DFT results

Bi5SbSe2Te7 in Cm, no. 8, ultrathin sheet, layer count 2 by PET-OMat-S+D3(BJ) (machine-learned potential) -> cleavage energy Ecl 0.4 J m-2
Bi4Sb2SeTe8 in Cm, no. 8, ultrathin sheet, layer count 2 by SevenNet-0+D3(BJ) (machine-learned potential) -> cleavage energy Ecl 0.4 J m-2